- tetragonal intermetallic Sr<sub>2</sub>NiIr<sub>3</sub>Sn<sub>4</sub> (#115): r2SCAN bare Drude plasma energy 3.66 eV, lowest of the three principal unscreened plasma energies 2.06 eV, first (lowest) plasmon energy 12.83 eV, localized surface plasmon resonance quality factor −ε<sub>1</sub>/ε<sub>2</sub> at 633 nm 0.43, percentage of solar radiation absorbed by an opaque slab 38 %, T<sub>vis</sub> of a 10 nm film 34 %
- monoclinic intermetallic Fe<sub>2</sub>Rh<sub>5</sub>Pt<sub>5</sub> (#12): r2SCAN formation energy from the elements -0.16 eV atom⁻¹
- hexagonal Al<sub>3</sub>GeIrSiY<sub>3</sub> (#174): r2SCAN average Bader volume per Y atom 15.5 Å^3, average Bader volume per Ir atom 37.8 Å^3, average Bader volume per Al atom 10.3 Å^3, average Bader volume per Ge atom 30.3 Å^3, average Bader volume per Si atom 30.4 Å^3
- monoclinic AsCd<sub>2</sub>P<sub>3</sub>Si<sub>2</sub> (#5): HSE06 calculated energy band gap 1.91 eV
- Li7PuO6 (R3): r2SCAN electron density-of-states effective mass 22 m₀, N<sub>c</sub> at 300 K 2.6e+21 per cm³, energy distance to the next-lowest conduction band with the same spin orientation 0.41 eV, separation between the spin-up and spin-down conduction band minima 0.41 eV, hole effective mass 13 m₀, effective hole mass for density of states calculations 11 m₀
- orthorhombic intermetallic VIr<sub>2</sub>Pt (#40), 193Ir Mössbauer spectrum: r2SCAN average isomer shift relative to Ir metal 0.49 mm/s
- tetragonal copper manganese selenide CuMnSe<sub>2</sub> (#115): r2SCAN imaginary part of the interband dielectric function at 3 eV 5.8, imaginary part of the interband dielectric function at 5 eV 5.0
- orthorhombic barium tin telluride BaSn<sub>5</sub>Te<sub>7</sub> (#63), 119Sn Mössbauer spectrum: r2SCAN+rVV10 average isomer shift relative to CaSnO<sub>3</sub> or SnO<sub>2</sub> 3.12 mm/s